Calculated properties

[AM05] MoRuPt₄Si₆ (Pm, #6), +3.38% [010]/[001] shear strain: density of states within about 0.4 eV of the Fermi energy = 0.291 states/eV per atom, E_strained − E_unstrained = 6.572 meV/atom, τ = 4.314 GPa
[revTPSS] TiW₂MoS₈ (P3m1, #156), under uniaxial strain of -3% in the [112̄0] direction (remark: doubtful: the average over energy may be far from the value at the Fermi level itself, and can even change the other way): density of states within about 0.4 eV of the Fermi energy = 0.136 states/eV per atom
[DFT (PBEsol)] Sc₃Co₂Si₃ (Cmcm, #63), at a pressure of 2.5 GPa: density of states within about 0.4 eV of the Fermi energy = 0.668 states/eV per atom
[DFT (LDA)] TaWS₂Se₂ (P3m1, #156), (0001) biaxial strain, ε∥ = +1%, ε⊥ = 0: density of states within about 0.4 eV of the Fermi energy = 0.342 states/eV per atom